Computed values

compound, symmetry, case, functional, formation energy (E_F = E_g/2) [eV]
RuAsTe, P21/c, "N replacing Te, in the growth that favours it most", r2SCAN with HSE06 band edges, 4.71
Sr2BN2F, Pnma, "F vacancy, in the growth that favours it most", r2SCAN with HSE06 band edges, -0.01